Computed values

r2SCAN on r2SCAN+rVV10 geometries predicts that reacted CH2 (turned into CH3 (with H from the slab, on O)) on hydroxylated α-cristobalite SiO₂(101) (single silanols, 4.9 OH/nm²) (at a coverage of 0.61/nm²) (remark: other products may be lower) has a vacuum-level shift upon adsorption (vs. the adsorbate-free surface) of -0.14 eV.
r2SCAN on r2SCAN+rVV10 geometries gives the adsorbed product of the step SiMe3(NMe2) → SiMe3* + NMe2* on bare α-Al₂O₃ (0001) substrate (at a coverage of 0.73/nm²) (remark: the product may have lower forms) a vacuum-level shift upon adsorption (vs. the adsorbate-free surface) of 0.52 eV.